DFT results

With PBEsol, we obtain for the band of the symmetric C-H stretch of CH3 bonded to C (2 modes per cell) at the reacting site after the step O-SiMe3* + AlMe2(OiPr) → O-AlMe(OiPr)* + SiMe4 (earlier: SiMe3(NMe2) binds at O-H and loses NMe2 as HNMe2) on (101) surface of α-cristobalite SiO₂ with 4.9 Q³ silanols/nm² (1.6 nm² cell) (remark: such values missed their lab check in r2SCAN+rVV10; the product may have lower forms) a harmonic wavenumber (intensity-weighted mean) of 2948 cm-1. Calculations on the band of the antisymmetric Hf-O stretch of O bonded to four Hf (mixed with the symmetric Hf-O stretch of OH bonded to two Hf; Hf-O stretch of O bonded to C and Hf; one mode per cell) at the reacting site after the step O-H* + Hf(OMe)4 → O-Hf(OMe)3* + MeOH on hydroxylated monoclinic HfO₂(1̄11) slab carrying 2.3 bridging and 2.3 terminal OH groups per square nanometer (1.3 nm² cell) with rev-vdW-DF2 (remark: such values missed their lab check in r2SCAN+rVV10; the product may have lower forms; less sure, as it couples to atoms that were held) yield a harmonic wavenumber of 451 cm-1. With rev-vdW-DF2, we obtain for the band of the bend of NH bonded to two Si (the lower in wavenumber of 2 such; 3 modes per cell) at the reacting site before the step N-H* + HfBr4 → N-HfBr3* + HBr on NH₂/NH-terminated β-Si₃N₄(0001) (6.0 NH₂ nm⁻², 6.0 NH nm⁻²) (1.5 nm² cell) (remark: such values missed their lab check in r2SCAN+rVV10) a harmonic wavenumber (intensity-weighted mean) of 784 cm-1. Calculations on a loss peak (mostly the antisymmetric deformation of CH3 bonded to N) in the infrared difference spectrum (after less before, reacting groups only, field normal to the surface, 20 cm-1 line width) of the step NMe2* → NMe* + CH3* (earlier: NMe2 is adsorbed alone) on bare Mo(110) (1.1 nm² cell) with r²SCAN+rVV10 (remark: such values missed their lab check in r2SCAN+rVV10; the product may have lower forms) yield a harmonic wavenumber of 1477 cm-1. Calculations on the band of the Sn-H stretch of SnH bonded to three Si (one mode per cell) at the reacting site after the step AsH3(g) → AsH2* + H* (at the two atoms of one dimer (bare Si and bare Sn)) on clean Si(001)-2×1 (2.4 nm² cell) with r²SCAN+rVV10 (remark: the product may have lower forms) yield a harmonic wavenumber of 1871 cm-1, an anharmonic wavenumber (Morse estimate) of 1803 cm-1 and a harmonic wavenumber with D in place of H of 1328 cm-1.